Calculated properties

Crystal; Case; Functional; Remark; Binding energy with respect to a gas-phase NH2 radical, positive when bound, with charge q = 0 before and after [eV]; Binding energy (positive if bound) relative to a free NH2 radical (Fermi level at the VBM of 4H-SiC) [eV]; Binding energy (positive if bound) relative to a free NH2 radical (Fermi level at mid-gap of 4H-SiC) [eV]; Binding energy (positive if bound) relative to a free NH2 radical (Fermi level at the CBM of 4H-SiC) [eV]
Si dangling bond (backed by three C) with added NH2 near the interface of nitrided SiO2 on the polar faces of 4H-SiC; Si-face 4H-SiC(0001)/nitrided SiO2 interface 1, 0.7 Å on the 4H-SiC side; r2SCAN; "one site in one model; the site was built around H, so may be tight; a lower structure may be missing; its depth differs with its charge; not checked against measurements"; 4.52; 3.46; 4.52; 4.36